Computed values

Task: estimate the HSE06 result for As2 Ba1 O6 (C2/c) (under uniaxial strain of -1.5% in the [001] direction).
Answer: d$_{max}$ from O to its first coordination shell 1.883 angstrom and average transverse strain 0.439 %

Q: What does HSE06+D3 give for C2 N4 O4 Te3 (C2/c) (under uniaxial strain of -2.4% in the [010] direction)?
A: The d$_{max}$ from O to its first coordination shell is 1.243 angstrom and the average transverse strain is 0.243 %.

Q: What does HSE06 give for Li2O (Pnma) (at 16 GPa)?
A: The d$_{max}$ from O to its first coordination shell is 2.011 angstrom and the (V − V$_0$)/V$_0$ is -13.09 %.

Q: What does r²SCAN give for O6 Sb2 Sn1 (C2/c) (biaxially strained by -1.6% in the (001) plane)?
A: The d$_{max}$ from O to its first coordination shell is 2.085 angstrom and the strain along the (001) plane normal is 1.162 %.

Q: What does r²SCAN+rVV10 give for Mo2O2ICl7 (P1) (-1.5% biaxial strain in the (100) plane)?
A: The d$_{max}$ from O to its first coordination shell is 1.706 angstrom and the strain along the (100) plane normal is 0.561 %.

Task: estimate the HSE06 result for Mg2VO3 (Immm) (-2% uniaxial strain along [010]).
Answer: d$_{max}$ from O to its first coordination shell 2.164 angstrom and average transverse strain 0.406 %

Q: What does HSE06 give for SrZrO3 (Pnma)?
A: The d$_{max}$ from O to its first coordination shell is 2.097 angstrom.

Q: What does r²SCAN give for Ba2HfBiO6 (P-1) (-1.6% biaxial strain in the (010) plane)?
A: The d$_{max}$ from O to its first coordination shell is 2.225 angstrom and the strain along the (010) plane normal is 1.399 %.

Q: What does HSE06+D3 give for C$_6$H$_8$N$_2$O$_2$ (P2$_1$/c) (biaxially strained by +2% in the (010) plane)?
A: The d$_{max}$ from O to its first coordination shell is 1.286 angstrom and the strain along the (010) plane normal is -0.519 %.

Q: What does PBEsol give for Cu1 Fe1 O2 (C2/m) (biaxially strained by -1.2% in the (001) plane)?
A: The d$_{max}$ from O to its first coordination shell is 2.037 angstrom and the strain along the (001) plane normal is 0.556 %.

Task: estimate the r²SCAN result for thortveitite-type Mg2As2O7 (C2/m) (-1% uniaxial strain along [010]).
Answer: d$_{max}$ from O to its first coordination shell 1.714 angstrom and average transverse strain 0.316 %

Task: estimate the HSE06 result for Bi2 O6 W1 (Aea2) (biaxially strained by -1% in the (100) plane).
Answer: d$_{max}$ from O to its first coordination shell 2.757 angstrom and strain along the (100) plane normal 0.420 %